CaMgAu4In2(11-20) surface (R-3m), 4.8 Å thick film by HSE06 (remark: doubtful) => density of states within about 0.2 eV of the Fermi energy 0.278 states/eV per atom
HfZr2Zn3 (P4/mmm) by r2SCAN => density of states within about 0.4 eV of the Fermi energy 0.407 states/eV per atom